Calculated properties

We ran r2SCAN on the (010) facet of monoclinic Hf2Mo3Si4 in P2_1/c (t_film = 6.7 Å) and found that its mean distance to the nearest neighbour is 2.511 Å, its distance between the film's outermost nuclei is 5.186 Å and its shortest distance between two atoms is 2.372 Å.

When the (010) surface of Ba2AuCu in Amm2 (4.5 Å film) is calculated with PBEsol, the mean distance to the nearest neighbour is 2.920 Å, the distance between the film's outermost nuclei is 3.120 Å and the shortest distance between two atoms is 2.650 Å.

We ran r2SCAN on the (110) facet of tetragonal Ba5Zn4Ga in P4/mmm (t_film = 11.3 Å) and found that its mean distance to the nearest neighbour is 3.344 Å, its distance between the film's outermost nuclei is 8.828 Å and its shortest distance between two atoms is 3.322 Å.

We ran PBEsol on the (110) facet of monoclinic AgTeSe4 in P2/c (t_film = 4.0 Å) and found that its mean distance to the nearest neighbour is 2.450 Å, its distance between the film's outermost nuclei is 1.827 Å and its shortest distance between two atoms is 2.336 Å.

We ran HSE06 on the (110) facet of tetragonal ordered MgS0.5Te0.5 in I-42d (t_film = 8.6 Å) and found that its mean distance to the nearest neighbour is 2.484 Å, its distance between the film's outermost nuclei is 6.970 Å and its shortest distance between two atoms is 2.356 Å.

We ran r²SCAN+D3(BJ) on a sheet of VPtSe3Te in Pm (2 layers) and found that its mean distance to the nearest neighbour is 2.483 Å, its height between the outermost atoms is 9.377 Å and its mean spacing of the layers is 6.084 Å.

We ran r2SCAN on the (10-10) surface of Nb2Co3Sn in P63/mmc (8.6 Å film) and found that its mean distance to the nearest neighbour is 2.375 Å, its distance between the film's outermost nuclei is 7.355 Å and its shortest distance between two atoms is 2.093 Å.

We ran HSE06 on the (11-20) surface of Rb2K2CdP2 in R-3m (5.8 Å film) and found that its mean distance to the nearest neighbour is 2.890 Å, its distance between the film's outermost nuclei is 3.839 Å and its shortest distance between two atoms is 2.395 Å.

We ran r2SCAN on the (010) facet of orthorhombic MgPdF4 in Cmmm (t_film = 13.3 Å) and found that its mean distance to the nearest neighbour is 1.985 Å, its distance between the film's outermost nuclei is 12.22 Å and its shortest distance between two atoms is 1.925 Å.

When the (10-10) surface of Ti2RuAl3 in P63/mmc (4.4 Å film) is calculated with r2SCAN, the mean distance to the nearest neighbour is 2.525 Å, the distance between the film's outermost nuclei is 2.980 Å and the shortest distance between two atoms is 2.492 Å.

When the (001) facet of orthorhombic Au5Ag6Sn in Immm (t_film = 18.4 Å) is calculated with r2SCAN, the mean distance to the nearest neighbour is 2.873 Å, the distance between the film's outermost nuclei is 16.63 Å and the shortest distance between two atoms is 2.831 Å.

When the (010) facet of monoclinic LaCoN3 in C2/m (t_film = 8.0 Å) is calculated with r2SCAN, the mean distance to the nearest neighbour is 1.634 Å, the distance between the film's outermost nuclei is 6.054 Å and the shortest distance between two atoms is 1.173 Å.